1. α-cristobalite SiO2(101) with 4.9 single silanols per nm², C atom (in C7H12NZr; bonded to 3 H and N; one of 2 alike) of the adsorbed product of the step O-Zr(C5H5)(NMe2)2* → O-ZrH(C5H5)(NMe2)* + MeN=CH2 (earlier: ZrCp(NMe2)3 binds at O-H and loses NMe2 as HNMe2), coverage 0.61 per nm²: HSE06 ΔSCF on r2SCAN+rVV10 geometries (remark: its lab check passed, but had no case like this; the product may have lower forms) C 1s BE (vs. E_vac of the adsorbate-free surface, one-point calibration to experiment) 290.92 eV
2. wurtzite aluminium nitride, Fe at an interstitial site (Fe_i), charge state +2, free-carrier scattering neglected, defect concentration 1 × 10²⁰ cm⁻³, directionally averaged: r2SCAN + T-matrix and Boltzmann transport (remark: this method missed its lab check on dopants that give free carriers; the defect's scattering is probably a little low) lattice thermal conductivity (LTC) at T = 200 K 257 W/(m K), lattice thermal conductivity (LTC) at T = 400 K 131 W/(m K), lattice thermal conductivity (LTC) at T = 600 K 91.3 W/(m K)